Simulation summary

formula  space group  case  functional  remark  result  measured
hexagonal Li$_8$SiO$_6$(11$\bar{2}$0)  P6$_3$cm  O-terminated, with 3 Li (out of Li$_3$O) and Li$_2$O$_2$ beneath, from the bulk band edges  r²SCAN  -  electron affinity -0.08 eV  -
Hägg carbide (Fe$_5$C$_2$)  -  (100) surface plane, Fe-terminated, with C beneath  r²SCAN  -  work function 4.16 eV  -
rutile TiO$_2$  P4$_2$/mnm  oxygen divacancy (VO–VO)  HSE  sensitive to the host's soft mode; v_O–v_O(+4) may not be converged  binding energy (positive if they attract) (v_O(+2) + v_O(+2) → v_O–v_O(+4)) 0.20 eV  -
monoclinic HfO$_2$  P2$_1$/c  lanthanum-lithium pair (La$_{Hf}$–Li$_{i}$)  HSE  -  binding energy (positive if they attract) (La_Hf(0) + Li_i(+1) → La_Hf–Li_i(+1)) 0.24 eV; binding energy (positive if they attract) (La_Hf(-1) + Li_i(+1) → La_Hf–Li_i(0)) 0.36 eV  -
Cu3Au-type VPt$_3$  -  -  r²SCAN  -  net magnetic moment 0.34 μB/atom  saturation moment per atom = 0.0253 μB (Cu3Au type, atomically ordered)
Al2O3  -  O migration by the vacancy mechanism, θ-phase, charge +2  RPA+ on HSE06's orbitals  not checked against measurements  migration barrier (one hop, over the shortest distance, 2.54 Å) 1.93 eV  -
zinc-blende AlAs  -  cobalt hopping between interstitial positions, +1 charge state, unpaired electrons: 2  HSE  -  migration barrier (in all three dimensions) 0.80 eV  -
orthorhombic CaNb$_2$O$_4$(102)  Pbcm  terminated by 2 Nb, with Ca beneath, from the bulk band edges  r²SCAN  -  electron affinity 2.39 eV  -
xenotime TbPO$_4$  -  fluorine substitutional on oxygen (FO)  r2SCAN with HSE06 band edges  -  zero phonon line (hole capture at charge -1) 4.39 eV; relaxation energy (hole capture at charge -1) 2.03 eV; mean phonon energy (hole capture at charge -1) 70 meV; classical barrier to nonradiative capture (hole capture at charge -1) 0.69 eV; emission peak if radiative (hole capture at charge -1) 2.36 eV; emission width at 300 K (hole capture at charge -1) 0.95 eV  -
monoclinic ZrO2  P21/c  Ca on Zr's site next to Ge on Zr's site  HSE  -  binding energy (positive if they attract) (Ca_Zr(-2) + Ge_Zr(0) → Ca_Zr–Ge_Zr(-2)) 0.43 eV; binding energy (positive if they attract) (Ca_Zr(-2) + Ge_Zr(-2) → Ca_Zr–Ge_Zr(-4)) -0.45 eV  -
rock-salt TaC  -  niobium–vacancy pair moving on the tantalum sublattice  r²SCAN  -  migration barrier (in all three dimensions) 5.33 eV; top of the highest hop in which the guest moves 5.19 eV  -
BiIrSe  P213  Br on Se's site  DD-RSH-CAM  further charges may be stable  transition level above valence band (+1/0) 1.01 eV; transition level below conduction band (+1/0) 0.00 eV  -